Within HISS + one-dimensional multiphonon theory with HSE06 coupling, Co on Hf's site in monoclinic HfO2 (space group P21/c) (net spin 2 μB at charge +1 and 3 μB at charge 0, in a metastable form at charge 0) (remark: the same atoms are lower as another defect; the spin is unsure; a lower electronic state was found; the host also self-traps holes; such values missed their lab check badly, and real capture can be far faster) is found to have a direct nonradiative multiphonon hole capture cross section at T = 300 K, initial charge state 0 of 9.8e-16 cm². The V_Ga–H_i pair in wurtzite gallium(III) nitride (space group P63mc) (N↑ − N↓ equivalent to 1 μB at q = -1 and 0 μB at q = -2) was studied in HSE06 + one-dimensional multiphonon theory (remark: other routes probably dominate; depends on where the coupling is taken; such values missed their lab check badly, and real capture can be far faster), where its direct multiphonon electron capture cross-section at 300 K, charge state -1 equals 3.4e-21 cm², its direct multiphonon electron capture cross-section at 150 K, charge state -1 equals 4.1e-22 cm², its direct multiphonon electron capture cross-section at 450 K, charge state -1 equals 1.4e-20 cm², its electron trapping coefficient at 300 K via direct multiphonon emission, trap charge state -1 prior to capture equals 8.8e-14 cm³/s and its Eσ for electron capture near 300 K, initial charge state q = -1 equals 0.09 eV. Cu_Si in 4H-silicon carbide (space group P63mc) (Si(h) site, total magnetization 1 μ_B (q = -2) and 0 μ_B (q = -3)) was studied in HISS + one-dimensional multiphonon theory with HSE06 coupling (remark: such values missed their lab check badly, and real capture can be far faster), where its direct multiphonon electron capture cross-section at 300 K, charge state -2 equals 6.7e-20 cm². Sb_Si in β-silicon nitride (N↑ − N↓ equivalent to 1 μB at q = -2 and 0 μB at q = -3) was studied in r2SCAN + one-dimensional multiphonon theory with HSE06 coupling (remark: it has rearranged away from the named sites; one vibration describes it poorly; the repulsion is overstated; depends on where the coupling is taken; such values missed their lab check badly, and real capture can be far faster), where its direct multiphonon electron capture cross-section at 300 K, charge state -2 equals 6.3e-23 cm².